* amorphous In-Ga-Zn-O (In:Ga:Zn = 1:3:6), O atom (neighbours Ga at 1.85 Å (which has 4 O), Zn at 1.93 Å (4 O), Zn at 1.99 Å (4 O), Zn at 2.13 Å (4 O)), defect-free, quenched sample 4: HSE06 ΔSCF on r²SCAN geometries (remark: not checked against measurements; a learned potential made the glass) O 1s binding energy relative to the average for oxygen in the defect-free film 0.25 eV